First-principles data

r2SCAN gives K2AcScSe4 (P2/m, #10) a calculated band gap of 2.1 eV. revTPSS gives CsZnInCl6 (P312, #149) (remark: doubtful: it includes the strain energy of another functional's geometry) a formation energy from the elements of -1.4 eV atom⁻¹. PET-OMat-S (machine-learned potential) predicts that AuAl4Si (P4/mmm, #123) has a bulk modulus of 90 GPa. LDA gives BeGePAs (I212121, #24) a hole effective mass m_h* harmonically averaged over directions of 0.214 m_e.